optB86b-vdW on r2SCAN geometries predicts that vacancy-assisted Pd migration in molybdenum monocarbide (MoC) in No. 187 (substitutional on the C site, paired with a C vacancy, chemical potentials limited by the elemental phases or spontaneous vacancy formation, competing compounds neglected) (remark: the same calculation in r2SCAN missed its lab check; an upper bound; diffusion in real samples may be far faster) has a diffusion activation energy at the equilibrium vacancy concentration under Mo-rich conditions of 3.75 eV and a diffusion activation energy at the equilibrium vacancy concentration under C-rich conditions of 4.20 eV.